Calculated properties

* Pb2W in P6_222: PBEsol cell volume per atom 21.6 Å³ per atom